Computed values

crystal & case & theory & remark & result \\
\hline
oxygen-vacancy–hydrogen complex near the interface of an amorphous Al2O3 film on amorphous In3GaZn2O8 & 1.3 Å into the amorphous In3GaZn2O8 from interface 1 & r2SCAN & one site in one model; one charge is only metastable; the glass itself may hold the carrier; the passivant doesn't stay bonded at the defect; includes a wider rearrangement of the stack; the same calculation in HSE06 missed its lab check & (+3/+1) charge transition level above the VBM of amorphous In3GaZn2O8 1.79 eV \\
oxygen-vacancy–hydrogen complex near the interface of an amorphous HfO2 film on amorphous In3GaZn2O8 & 0.1 Å into the amorphous HfO2 from interface 1 & HSE06 & one site in one model; one charge is only metastable; the passivant doesn't stay bonded at the defect; includes a wider rearrangement of the stack; this method missed its lab check & (+3/+2) charge transition level above the VBM of amorphous In3GaZn2O8 3.38 eV \\